Task: estimate the derived from strained cells' stresses (r²SCAN) result for Li2CdCl4 (P4122) (temperature: 600, bands: hse06, carriers: electrons, doping: 19).
Answer: speed of longitudinal sound 4.0 km/s

Q: What does derived from strained cells' stresses (r²SCAN) give for CsPbSb (P3m1) (temperature: 600, bands: hse06, carriers: holes, doping: 19)?
A: The speed of longitudinal sound is 2.4 km/s.